First-principles data

Within r²SCAN+rVV10, the band of the twist of CH2 bonded to C and Si (mixed with the rock of CH3 bonded to C; the lower in wavenumber of 2 such; one mode per cell) at the reacting site after the step O-H* + Si(nPr)Cl3 → O-Si(nPr)Cl2* + HCl on amorphous SiO<sub>2</sub> surface carrying 4.1 × 10¹⁴ OH/cm² (computational cell 1.5 nm² in area) (remark: one small patch, and a learned potential made the glass; the product may have lower forms) is found to have a portion of the band attributable to the stated motion of 50 %.
Within DFT (r2SCAN), an H atom (of a hydroxyl; nearest O at 0.979 and 1.81 Å; its O has Zn at 1.93 Å (which has 4 O), In at 2.13 Å (6 O), Zn at 2.17 Å (5 O)) at interstitial H (charge +1; as a hydroxyl; nearest metals Zn at 2.2 Å, Zn at 2.4 Å, In at 2.5 Å, Ga at 2.7 Å and Ga at 2.8 Å) in amorphous InGaZnO4 (remark: such values missed their lab check, which had only other elements; a learned potential made the glass) is found to have a ²H quadrupolar coupling constant (C_Q) of 0.250 MHz and an electric field gradient asymmetry parameter of 0.04.